DFT results

TbMgGa3 (space group I-4m2, no. 119) by DFT (r2SCAN) (remark: 4f moments left out) => net spin moment 0.00 μB per atom
VNi12Ge3 (space group P4/mmm) by DFT (r2SCAN) => formation energy from the elements -0.24 eV per atom
ScPd6Bi (space group P4/mmm, no. 123) by DFT (r2SCAN) => average volume per atom 16.4 Å³/atom
Al2VO5 (space group Cmcm, no. 63), start: r²SCAN+U by spin-polarised G0W0@r²SCAN+U (with r²SCAN+U's spin-orbit coupling added) => onset of empty d states above the conduction band bottom in r2SCAN+U-based G0W0 with spin-orbit interaction 0.00 eV
Mg2Rh3Si (space group P63/mmc, no. 194) by DFT (r2SCAN) => average volume per atom 15.1 Å³/atom
AgInTeSe (space group I212121, no. 24) by hybrid DFT (HSE06) => calculated band gap 0.95 eV
TiSn2O6 (space group P42/mnm, no. 136) by DD-RSH-CAM with spin-orbit coupling => calculated band gap 4.89 eV
La4Ni3Rh (space group Pmm2, no. 25) by MS2 => formation energy from the elements -0.32 eV per atom
ZrRh(131) surface (space group Cmcm, no. 63) by DFT (r2SCAN) => WF 3.99 eV
Ca15Bi32MgO64 (space group C2/m) by r²SCAN+rVV10 => net spin moment 0.00 μB per atom
TiNbSe5 (space group P-1, no. 2) by r²SCAN+rVV10 => net spin moment 0.00 μB per atom
double perovskite Sr2InTaO6(111) surface by DFT (r2SCAN) (remark: perhaps lowered by a distortion) => E_surf 1.34 J/m2